Simulation summary

[r2SCAN+rVV10] Cl2HLa [P6_3/mmc]: mean electron effective mass = 3.60 electron masses
[r2SCAN+rVV10] Br12Cd5Zn [C2/m]: mean electron effective mass = 0.29 electron masses
[r2SCAN+rVV10] C12H14MoO3Si [P-1]: mean electron effective mass = 5.50 electron masses
[r2SCAN+U] F6NiPb [R-3]: mean electron effective mass = 0.77 electron masses
[r2SCAN] Ag2La2O2SeTe [P4mm]: mean electron effective mass = 0.33 electron masses
[r2SCAN] La2MgNbO6 [P2_1/c]: mean electron effective mass = 5.00 electron masses
[r2SCAN+rVV10] C18H28CoN14O2S2 [P-1]: mean electron effective mass = 30.00 electron masses
[r2SCAN+rVV10] C22H14F2 [P-1]: mean electron effective mass = 4.60 electron masses
[r2SCAN+rVV10] FI5PaRb2 [I4mm]: mean electron effective mass = 7.60 electron masses
[r2SCAN+rVV10] C9H14Cl4 [P-1]: mean electron effective mass = 5.10 electron masses
[r2SCAN] BeHgSe2 [P-4m2]: mean electron effective mass = 0.12 electron masses
[r2SCAN+rVV10] Rb3BeCl5 [I4/mcm]: mean electron effective mass = 0.41 electron masses
[r2SCAN+U] Mn9O32P8 [P-1]: mean electron effective mass = 33.00 electron masses
[r2SCAN+rVV10] As4Ba3Ge2 [C2/c]: mean electron effective mass = 0.47 electron masses
[r2SCAN] LaLiNiSn [F-43m]: mean electron effective mass = 0.69 electron masses
[r2SCAN+rVV10] F6In2O2 [Fmmm]: mean electron effective mass = 0.75 electron masses
[r2SCAN+rVV10] GeK2Se3 [C2/m]: mean electron effective mass = 0.87 electron masses
[r2SCAN] BrNa6O5V [F-43m]: mean electron effective mass = 11.00 electron masses
[r2SCAN+U] MnO6PuRh [C2/c]: mean electron effective mass = 1.70 electron masses
[HSE06] CaIr2O6 [P-31m]: mean electron effective mass = 8.90 electron masses
[r2SCAN] As2MoO9Rb2 [P-1]: mean electron effective mass = 4.50 electron masses
[r2SCAN+rVV10] Cd3MnTe4 [Pmm2]: mean electron effective mass = 0.18 electron masses
[r2SCAN+rVV10] Br5Cs2FSn [I4mm]: mean electron effective mass = 0.44 electron masses
[r2SCAN] N4Sr2ThZr [P2/m]: mean electron effective mass = 0.36 electron masses